Simulation summary

the reaction CH3C(O)CHCHCHCH* → CH3C(O)CHCHCHC* + H* on Rh(211) by RPBE//rev-vdW-DF2 => reaction barrier measured from the adsorbed reactant 0.56 eV
rs-Al0.67Sc0.33N doped with 4.17 cation% Mg and 4.17 anion% O, stress-free, one quasi-random Al30Sc16Mg2N46O2 cell by GGA-PBEsol (remark: not checked against measurements) => unit-cell parameter a 4.221 Å
H_i defect in amorphous In-Ga-Zn oxide, cation ratio In:Ga:Zn = 1:4:1, 174-atom sample no. 5, Fermi level at the conduction band minimum, against ½H2 by HISS (remark: a learned potential made the glass; the activation energy is too high, to judge by measurements; the highest saddle's energy is only estimated) => E_f + Em (lowest formation energy, long-range migration barrier), q = +1 0.98 eV
cation-codoped polar orthorhombic ZrO2 containing Y (6.25% of cation sites) and Ta (6.25% of cation sites), (001) film at -2% biaxial strain, one quasi-random Zr28Y2Ta2O64 cell, uniform polarization reversal with oxygen crossing the cation planes, through Pbcm by HSE06 on r²SCAN+rVV10 geometries => computed electronic band gap (at the transition state) 5.16 eV
α-cristobalite SiO2(101) with 4.9 single silanols per nm², band of the C-C stretch of CH bonded to two C and Hf (mixed with the skeletal bend at HfH bonded to five C, N and O; the lower in wavenumber of 2 such; one mode per cell) at the reacting site after the step O-Hf(C5H5)(NMe2)2* → O-HfH(C5H5)(NMe2)* + MeN=CH2 (earlier: HfCp(NMe2)3 binds at O-H and loses NMe2 as HNMe2), 1.6 nm² cell by rev-vdW-DF2 (remark: such values missed their lab check in r2SCAN+rVV10; the product may have lower forms) => harmonic vibrational frequency 1124 cm⁻¹
surface reaction SiF3CH3* → SiF2CH3* + F* on the Ni-terminated δ-Ni2Si(100) surface (axes b < a < c) by harmonic transition-state theory on RPBE//rev-vdW-DF2 (remark: the saddle is mainly another motion than the bond's breaking) => log10 of the reverse reaction rate per site in s⁻¹ at unit coverages and 300 °C 4.3, common logarithm of the reaction probability per molecule striking the surface from the gas at 300 °C -16.0
the reaction C2H5* + O* → CH3CH* + OH* on Ru(10-15) by harmonic transition-state theory on RPBE//rev-vdW-DF2 => log₁₀(k1/s⁻¹), forward step, per site with θ = 1 for each adsorbed reactant, T = 200 °C -5.1, log₁₀(k1/s⁻¹), forward step, per site with θ = 1 for each adsorbed reactant, T = 300 °C -2.0, log₁₀(k1/s⁻¹), forward step, per site with θ = 1 for each adsorbed reactant, T = 400 °C 0.3, log10 of the reverse reaction rate per site in s⁻¹ at unit coverages and 300 °C -1.8
silicon-I, substitutional copper impurity (CuSi), charge -1, no free-carrier scattering, 1e20 defects/cm³ by HSE06 (partly with r²SCAN force constants) + T-matrix and Boltzmann transport (remark: the same calculation in r2SCAN missed its lab check on dopants that give free carriers; rough, as its electronic state depends on the k-points; the force constants are rough) => average inverse relaxation time for phonon-defect scattering at 1 THz (mass term only) 0.044 ns⁻¹, average inverse relaxation time for phonon-defect scattering at 1.5 THz (mass term only) 0.26 ns⁻¹, average inverse relaxation time for phonon-defect scattering at 2 THz (mass term only) 1.1 ns⁻¹, average inverse relaxation time for phonon-defect scattering at 3 THz (mass term only) 17 ns⁻¹, average inverse relaxation time for phonon-defect scattering at 4 THz (mass term only) 62 ns⁻¹, average inverse relaxation time for phonon-defect scattering at 6 THz (mass term only) 31 ns⁻¹
melt-quenched amorphous InGaZnO4 (quench rate 270 K/ps), O atom (neighbours Ga at 1.84 Å (which has 4 O), Ga at 1.86 Å (4 O), In at 2.18 Å (5 O)), defect-free, quenched sample 4, 1 eV broadening, energy scale calibrated to ZnO's measured peak by r²SCAN with half a core hole (remark: not checked against measurements; a learned potential made the glass) => X-ray absorption cross section at the single peak of the oxygen K edge 1.23 Mb
indium arsenide (#216), H interstitial at a (110) APB, after sliding sideways from the ideal structure, charge +1 by PBEsol on r²SCAN geometries (remark: not checked against measurements) => segregation energy for the most stable site in the planar fault, with negative values meaning binding -0.445 eV
tin-doped R3m InGaZnO4 with a dopant concentration of 3.1×10²¹ cm⁻³ (25% of the zinc sites), crystal with Ga and Zn in separate layers, periodic array of neutral dopants, at the undoped r2SCAN lattice, no spin-orbit coupling by HSE06 on r²SCAN geometries (remark: not checked against measurements; the conduction band edge is ill-defined) => energy of the lowest split conduction-band-edge level in the doped crystal relative to the undoped edge -1.210 eV, spectral weight of the lowest level of the split conduction band edge 74 %, shift with doping of the next-to-lowest level of the split conduction band minimum (CBM) 1.598 eV, unfolding weight of the second CBM sublevel in order of increasing energy 25 %
the gas-phase ion-pair formation e⁻ + TaOBr → TaO⁺ + Br⁻ + e⁻ by ωB97M-V//ωB97X-D3(BJ) (remark: not checked against measurements; a ground state's spin is unsure) => thermodynamic threshold (T = 0 K) 8.38 eV
the gas-phase dissociative electron attachment e⁻ + AsH2Cl → AsHCl + H⁻ by PBE0-D3(BJ)//ωB97X-D3(BJ) (remark: not checked against measurements) => thermodynamic threshold (T = 0 K) 2.26 eV
EtSH adsorbed on hydroxylated bixbyite In2O3(111), with 3.4 bridging OH per nm², coverage 0.56 per nm², intact by rev-vdW-DF2//r²SCAN+rVV10 (remark: not checked against measurements; at best metastable, as a reacted form is lower in r2SCAN+rVV10) => E_ads (negative for stable adsorption) -0.69 eV
the reaction Ti(CH3)2Cp2* → Ti(CH3)Cp2* + CH3* on Si-terminated C54-TiSi2(111) precovered with 8.8 Si per nm², 1.82 nm² cell by rev-vdW-DF2 (remark: this method missed its lab check on clean surfaces' barriers; a pose with a barely broken bond is lower; an adsorbed state may be short-lived; the search may have missed a lower arrangement of the layer) => reaction barrier measured from the adsorbed reactant 0.01 eV
fcc silver, V_Ag-mediated Ti_Ag diffusion, path: the lowest for long-range travel by RPBE => diffusion barrier 0.72 eV